{"formula": "Cl-covered Si0.75Ge0.25(001)-2×1, strained to the lattice of Si (−1.0%)", "case": "reaction SiH4(g) + Cl* → H* + SiH3Cl(g) (exchange with a surface group; the two bonds swap partners) at a surface Si atom, 2.36 nm² cell", "xc": "HSE06-D3(BJ)//r2SCAN+rVV10", "remark": "not checked against measurements; includes a rearrangement after desorption; one random arrangement of the alloy", "overall barrier height, largest energy difference between any state and a later, higher one, counting desorption [eV]": 1.50}